Simulation summary

Q: What does r²SCAN give for the substitutional-interstitial Co-H pair (Co on the Cu site) in Cu (Fm-3m, cubic) (108-site supercell, 1.82 Å apart, sharing 4 host neighbours, H beside 5 Cu)?
A: The closest H-Cu contact is 1.83 Å.